Simulation summary

Ga3AlAs4 [No. 8], -0.5% (001) biaxial strain; MACE-MPA-0 (machine-learned potential); energy difference ΔE with respect to the unstrained lattice: 0.413 meV per atom; direction-averaged in-plane stress σ_ip (positive for tension): -0.565 GPa
Hf2ZrNbO8 [No. 25], -1% (001) biaxial strain; DFT-PBEsol; energy difference ΔE with respect to the unstrained lattice: 4.383 meV per atom; direction-averaged in-plane stress σ_ip (positive for tension): -6.257 GPa
MgO [No. 225], +1.5% (111) biaxial strain; DFT (LDA); energy difference ΔE with respect to the unstrained lattice: 5.052 meV per atom; direction-averaged in-plane stress σ_ip (positive for tension): 5.737 GPa
KAlTe2 [No. 140], +1% (001) biaxial strain; MACE-MPA-0 (machine-learned potential); energy difference ΔE with respect to the unstrained lattice: 0.672 meV per atom; direction-averaged in-plane stress σ_ip (positive for tension): 0.313 GPa
In2AlN3 [No. 156], +1% (0001) biaxial strain; MACE-MPA-0+D3(BJ) (machine-learned potential); energy difference ΔE with respect to the unstrained lattice: 2.053 meV per atom; direction-averaged in-plane stress σ_ip (positive for tension): 2.337 GPa
BaSrTi2O6 [No. 123], under uniaxial strain of -1.6% in the [110] direction; DFT-PBEsol; energy difference ΔE with respect to the unstrained lattice: 3.011 meV per atom; stress along the uniaxial loading direction (positive for tension): -4.856 GPa
B1 NaCl, +2% uniaxial deformation along [001], cell otherwise fixed; revPBE; energy difference ΔE with respect to the unstrained lattice: 0.308 meV per atom; stress along the uniaxial loading direction (positive for tension): 0.651 GPa
Ag2In [Pmm2], +2.4% biaxial strain in the (100) plane; PET-OMAD-S (machine-learned potential); energy difference ΔE with respect to the unstrained lattice: 5.959 meV per atom; direction-averaged in-plane stress σ_ip (positive for tension): 2.074 GPa